{"compound": "Al on Si's site with added H near the interface of nitrided SiO2 on the polar faces of 4H-SiC", "system": "nitrided SiO₂/4H-SiC interface 1 (Si face, (0001)), 5.8 Å into the 4H-SiC", "method": "HSE", "remark": "one site in one model; this method missed its lab check", "isotropic part of the 1H hyperfine tensor at the atom with the largest spin, charge state -1 [MHz]": 1040.7}
{"compound": "interstitial H near the interface of nitrided SiO2 on Si0.75Ge0.25(110) strained to Si", "system": "amorphous SiO₂ layer, 5.1 Å away from interface 2, bonded to 1 oxygen when the charge is +1 and to 1 silicon when it is -1", "method": "HSE", "remark": "one site in one model; this method missed its lab check", "isotropic part of the 1H hyperfine tensor at the atom with the largest spin, charge state 0 [MHz]": 1455.8}
{"compound": "V_O–2H complex near the interface of a-Al₂O₃ on a-SiO₂", "system": "a-Al₂O₃ side of interface 1, d = 5.2 Å", "method": "HSE", "remark": "one site in one model; the passivant doesn't stay bonded at the defect; this method missed its lab check", "isotropic part of the 1H hyperfine tensor at the atom with the largest spin, charge state +1 [MHz]": 500.1}
{"compound": "complex of one oxygen vacancy and 2 hydrogen atoms near the interface of amorphous Al₂O₃ with the β-Ga₂O₃(2̄01) substrate", "system": "a-Al₂O₃ side of interface 1, d = 3.1 Å", "method": "HSE", "remark": "one site in one model; its depth differs with its charge; this method missed its lab check", "isotropic part of the 1H hyperfine tensor at the atom with the largest spin, charge state +3 [MHz]": 706.9}